According to PBEsol, tungsten rhenium oxide (WReO6) (P4/mmm) has an energy relative to the P4/mbm order of 0.475 meV/atom.